CuInGa4Te8 [P-42m] by r2SCAN+rVV10 → B/G 1.81, speed of sound (longitudinal) 3.37 km s⁻¹, speed of sound (transverse waves) 1.90 km s⁻¹, mean sound velocity vm 2.12 km s⁻¹, θD 202 K, glass limit of κ_lat 0.41 W m⁻¹ K⁻¹
K2BaGeO4 [I-4] by r2SCAN meta-GGA → nearest-neighbour bond length d(Ge–O) 1.77 angstrom, nearest-neighbour bond length d(Ba–O) 2.52 angstrom, nearest-neighbour bond length d(K–O) 2.59 angstrom
CaNiAgGe [P4/nmm] by r2SCAN meta-GGA → magnitude of e²qQ/h at the Ni site 2.64 MHz, position of the highest-frequency peak in the nickel NQR spectrum 1.32 MHz, electric field gradient Vzz at Ag 11.9 ×10²¹ V/m², quadrupole asymmetry parameter for silver 0.00, electric field gradient Vzz at Ge 5.37 ×10²¹ V/m², quadrupole asymmetry parameter for germanium 0.00
ZrCu2Al5 [I4/mmm] by r2SCAN meta-GGA → elastic modulus c11 229 GPa, elastic modulus c12 48.1 GPa, elastic modulus c13 85.4 GPa, elastic modulus c33 196 GPa, elastic modulus c44 100 GPa, elastic modulus c66 61.2 GPa
LaCoZnGa2 [P4/mmm] by r2SCAN meta-GGA (remark: metallic, and in good metals electrons carry most of the heat) → B/G 1.78, speed of sound (longitudinal) 4.70 km s⁻¹, speed of sound (transverse waves) 2.66 km s⁻¹, mean sound velocity vm 2.96 km s⁻¹, θD 329 K, glass limit of κ_lat 0.78 W m⁻¹ K⁻¹
CaYNi2Ge4 [Amm2] by r2SCAN meta-GGA → imaginary part of the interband dielectric function at 0.5 eV 45, imaginary part of the interband dielectric function at 0.75 eV 32, imaginary part of the interband dielectric function at 1 eV 24, imaginary part of the interband dielectric function at 1.25 eV 16, imaginary part of the interband dielectric function at 1.5 eV 13, imaginary part of the interband dielectric function at 2 eV 13
Ba2RhZn3 [Fmmm] by r2SCAN meta-GGA → Ba 5p orbital occupancy per atom 6.0, occupied Ba 5p band centre relative to EF -13.81 eV, Rh 4d orbital occupancy per atom 9.0, occupied Rh 4d band centre relative to EF -1.72 eV, Zn 3d orbital occupancy per atom 10, occupied Zn 3d band centre relative to EF -7.39 eV
SrSn2F6 [C2/c] by r2SCAN meta-GGA → valence-band separation Ev1 − Ev2 0.17 eV
Ag7MnF12 [P-1] by r2SCAN+U → calculated width of the forbidden gap in the insulating spin sub-band 1.63 eV
Sc3CoAg [Fmmm] by r2SCAN meta-GGA → Sc 3d orbital occupancy per atom 1.9, occupied Sc 3d band centre relative to EF -1.52 eV, Co 3d orbital occupancy per atom 7.9, occupied Co 3d band centre relative to EF -1.91 eV, Ag 4d orbital occupancy per atom 9.7, occupied Ag 4d band centre relative to EF -5.28 eV
CsInP2S7 [C2] by r2SCAN+rVV10 → average partial charge on cesium by Bader partitioning 0.85 e, average partial charge on indium by Bader partitioning 1.47 e, average partial charge on phosphorus by Bader partitioning 1.60 e, average partial charge on sulfur by Bader partitioning -0.79 e
Sc2HfZrAs4 [P2/m] by r2SCAN meta-GGA → nearest-neighbour bond length d(Hf–As) 2.71 angstrom, nearest-neighbour bond length d(Sc–As) 2.71 angstrom, nearest-neighbour bond length d(Zr–As) 2.73 angstrom
Pd6Ag5Al [Cmmm] by r2SCAN meta-GGA → cell volume per atom 15.8 Å^3/atom
C10H8Cl4N2Zn [P-1] by r2SCAN+rVV10 shifted to the HSE06 gap → optical absorption edge at 1 μm⁻¹ (direct transitions only) 4.67 eV, calculated onset energy in excess of the band gap Eg 0.18 eV, optical absorption edge at 10 μm⁻¹ (direct transitions only) 4.75 eV, 589 nm absorption coefficient due to k-conserving transitions 0.00 per μm, maximum theoretical PV efficiency for a 0.5-micrometer-thick absorber (direct absorption only) 0.0 %
NiPd5 [P-62m] by r2SCAN meta-GGA → formation energy 0.04 eV atom⁻¹
CsRb2TcBr8 [P2/m] by r2SCAN+rVV10 → calculated E_gap 0.00 eV